According to DFT (PBEsol), Cd6 Ni1 [R-3m] has a density of states within about 0.2 eV of the Fermi level of 0.266 states/eV per atom.